Calculated properties

Crystal  Case  Method  Remark  Lower limit of log10 r_uptake(Ru(0001)) − log10 r_uptake(SiOCH) at 150 °C  Upper bound of log_10(r_Ru(0001)/r_SiOCH), r = uptake rate, at 150 °C
bare Ru(0001) surface versus a methylated amorphous SiO2 surface used to model SiOCH, with 2.8 Si-CH3 and 1.4 OH per nm²  initial uptake of bis(ethylcyclopentadienyl)ruthenium after the inhibitor acetylacetone (enol) (100 Pa; a full layer wherever it stays), P_prec = 10 Pa  transition-state theory on optB88-vdW//r2SCAN+rVV10 (no better than guessing on published processes)  r2SCAN+rVV10 missed its lab check on sticking probabilities; first steps on ideal surfaces, not a film's selectivity; one patch of a glass that a learned potential made; the limits are for a further step that takes 1 s or no time; the slab may have a lower form; this approach missed its lab check on selectivity; uptake on Ru(0001) is rough; uptake on SiOCH may be too high  11.6  15.3